DFT results

Task: estimate the CCSD(T)//ωB97X-D3(BJ) result for the gas-phase dissociative ionization e⁻ + SiH3(OPh) → SiH2(OPh)⁺ + H + 2 e⁻ (remark: not checked against measurements).
Answer: thermodynamic threshold energy at 0 K 10.97 eV

Task: estimate the PBE0-D3(BJ)//ωB97X-D3(BJ) result for the gas-phase ion-pair formation e⁻ + GeHMeCl → GeHMe⁺ + Cl⁻ + e⁻ (remark: not checked against measurements).
Answer: thermodynamic threshold energy at 0 K 7.97 eV

Task: estimate the CCSD(T)//ωB97X-D3(BJ) result for the gas-phase dissociative electron attachment e⁻ + MoMeCl2 → MoCl2 + CH3⁻ (remark: not checked against measurements).
Answer: thermodynamic threshold energy at 0 K 2.40 eV

Task: estimate the ωB97M-V//ωB97X-D3(BJ) result for the gas-phase dissociative electron attachment e⁻ + 4-NCC6H4NH2 → C7H5N2 (SMILES N#Cc1ccc([NH])cc1) + H⁻ (parent molecule: 4-aminobenzonitrile) (remark: not checked against measurements).
Answer: thermodynamic threshold energy at 0 K 3.23 eV

Q: What does ωB97M-V//ωB97X-D3(BJ) give for the gas-phase dissociative electron attachment e⁻ + TiMeF → TiMe + F⁻ (remark: not checked against measurements)?
A: The thermodynamic threshold energy at 0 K is 3.06 eV.

Task: estimate the B2GP-PLYP-D3(BJ)//ωB97X-D3(BJ) result for dissociative electron ionisation of an isolated MoHF2 molecule into MoF2⁺, atomic hydrogen and 2 outgoing electrons (remark: not checked against measurements).
Answer: thermodynamic threshold energy at 0 K 11.36 eV

Q: What does B2GP-PLYP-D3(BJ)//ωB97X-D3(BJ) give for dissociative electron capture by gaseous GeF4(PH3) to form the GeF4⁻ anion and neutral PH3 (remark: not checked against measurements)?
A: The thermodynamic threshold energy at 0 K is -1.27 eV.

Task: estimate the PBE0-D3(BJ)//ωB97X-D3(BJ) result for the gas-phase EI fragmentation pathway PbI2 + e⁻ → PbI + I⁺ + 2e⁻ (remark: not checked against measurements).
Answer: thermodynamic threshold energy at 0 K 12.72 eV

Task: estimate the B2GP-PLYP-D3(BJ)//ωB97X-D3(BJ) result for the gas-phase dissociative ionization e⁻ + Mo(NtBu)2(OH) → Mo(NtBu)2 + OH⁺ + 2 e⁻ (remark: not checked against measurements; a ground state's spin is unsure).
Answer: thermodynamic threshold energy at 0 K 17.80 eV

Task: estimate the CCSD(T)//ωB97X-D3(BJ) result for the gas-phase dissociative ionization e⁻ + BH(NMe2)2 → B(NMe2)2⁺ + H + 2 e⁻ (remark: not checked against measurements).
Answer: thermodynamic threshold energy at 0 K 9.44 eV

Task: estimate the r²SCAN-D4//ωB97X-D3(BJ) result for the gas-phase EI fragmentation pathway F3NO + e⁻ → NF3 + O⁺ + 2e⁻ (remark: not checked against measurements).
Answer: thermodynamic threshold energy at 0 K 17.03 eV

Task: estimate the ωB97M-V//ωB97X-D3(BJ) result for the gas-phase ion-pair formation e⁻ + CuF(dmap) → Cu(dmap)⁺ + F⁻ + e⁻ (dmap: 1-dimethylamino-2-propoxo) (remark: not checked against measurements).
Answer: thermodynamic threshold energy at 0 K 8.20 eV

Q: What does CCSD(T)//ωB97X-D3(BJ) give for the gas-phase dissociative electron attachment e⁻ + SiEt2Cl → SiEt2 + Cl⁻ (remark: not checked against measurements)?
A: The thermodynamic threshold energy at 0 K is 0.22 eV.

Task: estimate the B2GP-PLYP-D3(BJ)//ωB97X-D3(BJ) result for the gas-phase DEA reaction SiF2Br + e⁻ → SiF2⁻ + Br (remark: not checked against measurements).
Answer: thermodynamic threshold energy at 0 K 1.67 eV

Task: estimate the r²SCAN-D4//ωB97X-D3(BJ) result for gas-phase Cl⁺ formation via e⁻ + CdCl → Cd + Cl⁺ + 2e⁻ (remark: not checked against measurements).
Answer: thermodynamic threshold energy at 0 K 15.15 eV

Task: estimate the r²SCAN-D4//ωB97X-D3(BJ) result for the gas-phase dissociative ionization e⁻ + ZrPhCl3 → ZrCl3 + Ph⁺ + 2 e⁻ (remark: not checked against measurements).
Answer: thermodynamic threshold energy at 0 K 11.49 eV

Task: estimate the ωB97M-V//ωB97X-D3(BJ) result for the EI fragmentation InCl3(PH3) + e⁻ → [PH3]⁺ + InCl3 + 2e⁻ (gas phase) (remark: not checked against measurements).
Answer: thermodynamic threshold energy at 0 K 10.52 eV

Task: estimate the ωB97M-V//ωB97X-D3(BJ) result for dissociative electron capture by gaseous MoBr(CO)3 to form the MoBr(CO)2⁻ anion and neutral CO (remark: not checked against measurements).
Answer: thermodynamic threshold energy at 0 K -0.65 eV

Task: estimate the PBE0-D3(BJ)//ωB97X-D3(BJ) result for the loss of F⁻ from SO2F on gas-phase electron attachment to leave neutral SO2 (remark: not checked against measurements).
Answer: thermodynamic threshold energy at 0 K -1.23 eV

Q: What does PBE0-D3(BJ)//ωB97X-D3(BJ) give for the gas-phase dissociative ionization e⁻ + BF(OH2) → B(OH2) + F⁺ + 2 e⁻ (remark: not checked against measurements; the neutral has a lower form)?
A: The thermodynamic threshold energy at 0 K is 24.81 eV.

Task: estimate the ωB97M-V//ωB97X-D3(BJ) result for the gas-phase dissociative electron attachment e⁻ + HfCl3(NEt2) → HfCl2(NEt2) + Cl⁻ (remark: not checked against measurements).
Answer: thermodynamic threshold energy at 0 K 1.76 eV

Task: estimate the B2GP-PLYP-D3(BJ)//ωB97X-D3(BJ) result for the gas-phase dissociative electron attachment e⁻ + BHEt → BH⁻ + C2H5 (remark: not checked against measurements).
Answer: thermodynamic threshold energy at 0 K 3.35 eV

Q: What does CCSD(T)//ωB97X-D3(BJ) give for the gas-phase dissociative electron attachment e⁻ + SiHMe → SiMe + H⁻ (remark: not checked against measurements)?
A: The thermodynamic threshold energy at 0 K is 2.50 eV.

Task: estimate the CCSD(T)//ωB97X-D3(BJ) result for the gas-phase dissociative ionization e⁻ + RhBr(CO)2 → RhBr(CO) + CO⁺ + 2 e⁻ (remark: not checked against measurements).
Answer: thermodynamic threshold energy at 0 K 15.96 eV